First-principles data

Compound; Symmetry; System; Theory; Conduction-band effective mass [m0]
cubic SnSi3C4; No. 215; -; DFT-PBEsol; 0.60
trigonal ScGe2SbSe5; No. 156; 2D sheet, 1 layer; DFT-r2SCAN; 0.29
Mo4SeS3Te4; -; 2D sheet; DFT-PBEsol; 0.74
rhombohedral AlIn3O6; No. 146; -; mBJ; 0.30